glassy InGaZnO4, Zn atom (bonded to 4 O; 3.67 Å from the defect) at an O vacancy (charge +2; the missing O was bonded to 1 Ga and 2 Zn; nearest metals Zn at 2.3 Å, Zn at 3.0 Å, Ga at 3.4 Å, Zn at 3.5 Å and Ga at 3.6 Å) / r2SCAN (remark: such values missed their lab check; a learned potential made the glass; includes a lasting rearrangement of the glass; the sign means little, as η is near 1) / zinc-67 quadrupolar coupling C_Q: 42.0 MHz / EFG tensor asymmetry: 0.93